monoclinic HfO2 [P21/c], Te on O's site, charge +1, spin 1/2, on the O site with 3 Hf at a mean 2.08 Å, about C1 symmetry, nucleus: Hf with 6 O at 2.02 to 2.26 Å and 1 Te at 2.93 Å, 2.93 Å from the atom with the most spin
functional: PBEsol on HSE06 geometries
remark: this charge is never the stable one; the isotropic part lacks core polarization
isotropic ¹⁷⁷Hf hyperfine coupling a: 13.6 MHz
axial ¹⁷⁷Hf hyperfine coupling b (A∥ = a + 2b): 1.82 MHz

ordered Hf₀.₅Zr₀.₅O₂ [Pc, No. 7], titanium–hydrogen complex (Ti_Hf–Hᵢ), polar orthorhombic phase, Hf and Zr in alternate (001) planes, charge -3, spin 1, about C1 symmetry, nucleus: Hf with 7 O at 2.06 to 2.23 Å, 3.47 Å from the atom with the most spin
functional: r2SCAN on HSE06 geometries
remark: hardly checked against measurements for such a metal; the isotropic part lacks core polarization
isotropic ¹⁷⁷Hf hyperfine coupling a: 5.50 MHz
axial ¹⁷⁷Hf hyperfine coupling b (A∥ = a + 2b): -0.17 MHz